Calculated properties

PBEsol run on Cu3Ni3Sn2 (space group Pmm2), Zn replacing Cu (ZnCu) (site 2 of 2), on 1 of 12 sublattice sites finished: density of states within about 0.4 eV of the Fermi level = 0.527 states/eV per atom
PBEsol run on IrPdSi2 (space group Pmn21), (100) surface, 5.2 Å film finished: work function = 4.88 eV
WC run on zinc-blende iron mononitride (110) surface (space group F-43m), slab thickness = 6.0 Å finished: surface energy = 1.75 J/m2
PBEsol run on ordered Ge0.5Si0.5O2 (010) surface (space group P21212), slab thickness = 7.0 Å finished: calculated band gap = 2.70 eV